First-principles data

crystal; symmetry; method; hole effective mass (harmonic mean over directions) [m0]
HfSiC2; P3m1, trigonal; DFT (PBE); 1.078
BTiN2Cl; I-4m2, tetragonal; vdW-DF-cx; 0.773